At the r2SCAN+rVV10 with HSE06 band edges level, the Ge (111)/PbF2 (111) interface shows a valence band offset ΔEv (positive if lower in PbF2) of 2.54 eV.
According to r2SCAN+rVV10 with HSE06 band edges, the ScNiSb (110)/SrN6 (011) interface has a valence band offset ΔEv (positive if lower in SrN6) of 3.78 eV and a conduction band offset ΔEc (positive if lower in SrN6) of -0.77 eV.
At the r2SCAN+rVV10 with HSE06 band edges level, the BiOCl (001)/CuScO2 (11-20) interface shows a valence band offset ΔEv (positive if lower in CuScO2) of -2.90 eV.
At the r2SCAN+rVV10 with HSE06 band edges level, the Cu3NbSe4 (110)/YScO3 (001) interface shows a valence band offset ΔEv (positive if lower in YScO3) of 1.20 eV and a conduction band offset ΔEc (positive if lower in YScO3) of -2.96 eV.
At the r2SCAN+rVV10 with dielectric-dependent hybrid r2SCAN band edges level, the ZnSiAs2 (110)/AlInP2 (112) [zincblende (110)] interface, fit 3 (remark: not checked against measurements) shows a valence band offset ΔEv (positive if lower in AlInP2) of 0.59 eV and a conduction band offset ΔEc (positive if lower in AlInP2) of -0.01 eV.
According to r2SCAN+rVV10 with HSE06 band edges, R-3m Sr3V2O8(01-12) on Fm-3m MgS(100) has a valence band offset ΔEv (positive if lower in MgS) of -2.65 eV and a conduction band offset ΔEc (positive if lower in MgS) of -1.25 eV.
According to r2SCAN+rVV10, the Si (110)/CuAlS2 (110) interface, fit 2 (remark: not checked against measurements) has a valence band offset ΔEv (positive if lower in CuAlS2) of 0.86 eV and a conduction band offset ΔEc (positive if lower in CuAlS2) of -0.64 eV.
According to r2SCAN+rVV10, the MgGeP2 (110)/AlP (110) interface (remark: not checked against measurements) has a valence band offset ΔEv (positive if lower in AlP) of 0.21 eV and a conduction band offset ΔEc (positive if lower in AlP) of 0.01 eV.
According to r2SCAN+rVV10 with HSE06 band edges, the CuSbS2 (001)/SrNb2O6 (011) interface has a valence band offset ΔEv (positive if lower in SrNb2O6) of 1.36 eV and a conduction band offset ΔEc (positive if lower in SrNb2O6) of -1.51 eV.
According to r2SCAN+rVV10 with HSE06 band edges, the PbZrO3 (001)/Cu2HgSiTe4 (001) interface has a valence band offset ΔEv (positive if lower in Cu2HgSiTe4) of -1.16 eV and a conduction band offset ΔEc (positive if lower in Cu2HgSiTe4) of 1.68 eV.
At the HSE06 level, F-43m AlP(110) on F-43m SiGe(110), fit 2 (remark: this method missed its lab check) shows a valence band offset ΔEv (positive if lower in SiGe) of -1.45 eV and a conduction band offset ΔEc (positive if lower in SiGe) of -0.22 eV.
According to r2SCAN+rVV10 with HSE06 band edges, the GaP (110)/GeSb2Te4 (0001) interface has a valence band offset ΔEv (positive if lower in GeSb2Te4) of -0.74 eV.
At the r2SCAN+rVV10 with HSE06 band edges level, the InGaAs2 (100) [zincblende (110)]/CaZn2As2 (10-11) interface shows a valence band offset ΔEv (positive if lower in CaZn2As2) of -0.31 eV and a conduction band offset ΔEc (positive if lower in CaZn2As2) of -0.97 eV.
At the r2SCAN+rVV10 with dielectric-dependent hybrid r2SCAN band edges level, the cubic CdS (110)/BeTe (110) interface shows a valence band offset ΔEv (positive if lower in BeTe) of -1.53 eV.
According to r2SCAN+rVV10 with HSE06 band edges, R-3m Ge4As2Te7(0001) on R-3c LaAlO3(0001) has a valence band offset ΔEv (positive if lower in LaAlO3) of 2.91 eV.
According to r2SCAN+rVV10 with HSE06 band edges, the AgAlS2 (103)/CuInS2 (103) interface (remark: not checked against measurements) has a valence band offset ΔEv (positive if lower in CuInS2) of -0.93 eV and a conduction band offset ΔEc (positive if lower in CuInS2) of 1.07 eV.